Calculated properties

rev-vdW-DF2 predicts that the reaction Ti(CH3CH(CH3)O)3(NH2)* → Ti(CH3CH(CH3)O)2(NH2)* + CH3CH(CH3)O* on N/Ti-terminated TiN(100) has a Ti–O distance in the transition state, breaking bond of 3.62 angstrom, a modulus of the imaginary harmonic frequency of the transition structure on a rigid slab of 57 cm-1, a net Bader charge of the adsorbate at the transition state of -0.87 e and a ZPE correction to the forward barrier of -0.05 eV.